First-principles data

Compound & Case & Functional & Remark & log10(k/s⁻¹) from the adsorbed state at 250 °C \\
\hline
methyl-terminated amorphous SiO$_2$ with residual OH (2.8 Si-CH$_3$ and 1.4 OH per nm²), a model of SiOCH & reaction [C2H3O2]* + Ru(EtCp)(dmpd) → dmpd* + [C2H3O2]Ru(EtCp) (Ru(EtCp)(dmpd) = (2,4-dimethylpentadienyl)(ethylcyclopentadienyl)ruthenium) at a full inhibitor layer of acetic acid (bound by AcOH + OH* → C2H3O2* + H2O; 0.7 per nm²), 1.45 nm² slab cell, gas phase at 10 Pa & transition-state theory on rev-vdW-DF2//r2SCAN+rVV10 & not checked against measurements; a higher saddle may lie on the way; from a constrained structure, not a true saddle; one patch of a glass that a learned potential made; the slab may have a lower form; with estimated vibrations & -25.4 \\
a-Si$_3$N$_4$ with an areal density of 4.3 per nm² for NH$_2$ and 4.3 per nm² for NH & reaction [CHO2]* + Hf(NMe2)4 → NMe2* + [CHO2]Hf(NMe2)3 (Hf(NMe2)4 = tetrakis(dimethylamido)hafnium) at a full inhibitor layer of HCOOH (bound by HCOOH + NH2* → CHO2* + NH3; 4.3 per nm²), less one molecule per cell,, 1.16 nm² slab cell, gas phase at 10 Pa & transition-state theory on rev-vdW-DF2//r2SCAN+rVV10 & not checked against measurements; an unconfirmed saddle; its edge-sharing tetrahedra may be unusually reactive; one patch of a glass that a learned potential made; the slab has a lower form; with estimated vibrations & 2.4 \\
amorphous HfO$_2$ surface with an OH density of 6.7 nm⁻² & reaction O-H* + Hf(MeCp)2Me(OMe) → O-Hf(MeCp)2(OMe)* + CH4 (Hf(MeCp)2Me(OMe) = methoxo(methyl)bis(methylcyclopentadienyl)hafnium) at a full inhibitor layer of bis(dimethylamino)dimethylsilane (bound by SiMe2(NMe2)2 + H* → SiC4H12N* + C2H7N; 1.7 per nm²), less one molecule per cell,, 1.19 nm² slab cell, gas phase at 10 Pa & transition-state theory on optB88-vdW//r2SCAN+rVV10 & not checked against measurements; a spectator ligand has slipped on or left its metal; one patch of a glass that a learned potential made; with estimated vibrations & -5.8 \\